ScNaSe2O6 [Pnma, orthorhombic], [010]–[100] shear strain: +6.75% / DFT (PBEsol) (remark: doubtful) / me* 2.08 m₀
ZnNi4Co2Fe [Pmm2, orthorhombic] / DFT (PBEsol) / crystallographic density Dx 9.153 g cm⁻³ / mean NN distance 2.447 Å / lattice parameter along the a axis 3.509 Å / b-axis length 3.539 Å / c-axis length 6.923 Å / ⟨dNN⟩ (Zn site, 12-fold coordination) 2.491 Å
NbHfGe4 [F222, orthorhombic], -3% isotropic strain within the (001) plane / DFT (PBE) / atomic volume 16.4 Å³ per atom
Al4NP3 [R3m] / HSE03 / calculated VBM–CBM gap 0.98 eV
ordered Hf0.5Zr0.5O2 [P21/m, monoclinic] / DFT (PBEsol) / me* 0.81 m₀
ordered NiHf0.5Ti0.5O3 [R3, rhombohedral], +1.6% isotropic strain within the (0001) plane / PBEsol+U / total magnetic moment per atom 0.40 μB/atom
Tl3AsS3 [R3m, rhombohedral], 1.5 GPa / GLLB-SC / me* 0.33 m₀
ZnBaF4 [R-3m, rhombohedral] / HSE06@PBE / calculated VBM–CBM gap 5.94 eV
GaYN2 [P4/mmm, tetragonal], 3 GPa / DFT (PBEsol) (remark: doubtful) / electronic density of states near the Fermi level (within about 0.2 eV) 0.130 states/eV per atom
Pb5C3Ge2 [P3m1, trigonal], 3 GPa / DFT (r2SCAN) / lattice parameter along the a axis 3.693 Å / c-axis length 18.91 Å / crystallographic density Dx 9.046 g cm⁻³ / mean NN distance 2.427 Å / shortest C nearest-neighbour distance 2.265 Å / maximum first-shell C–neighbour separation r_max 2.280 Å
Sn2TiS3Se3 [P3m1] / optB88-vdW / atomic volume 24.1 Å³ per atom
MnLiPO4 [R-3, rhombohedral] / SCAN (remark: not the ground state; doubtful: it includes the strain energy of another functional's geometry) / energy relative to the Pnma phase 87.37 meV per atom